{"formula": "orthorhombic ordered Mg0.5Zn0.5O", "sg": "Pmc2_1, #26", "case": "ruthenium atom occupying a zinc lattice site, ordered alloy", "xc": "r2SCAN", "ruthenium Bader net charge at a total defect charge of +3 [e]": 1.97, "ruthenium Bader net charge at a total defect charge of +2 [e]": 1.67, "ruthenium Bader net charge at a total defect charge of 0 [e]": 1.07}